Simulation summary

Calculations on Ba$_2$LaO$_6$Ru (R$\bar{3}$) (-1.6% [1$\bar{1}$00] uniaxial strain) with PBEsol+DMFT yield a largest long-lived d-shell local moment in the paramagnetic state of 2.384 μ_B and a largest instantaneous d-shell magnetic moment of 2.696 μ_B.

With GGA-PBEsol, we obtain for Mo$_3$V$_2$W$_2$ (C2/m) a heat of formation of -0.10 eV/atom.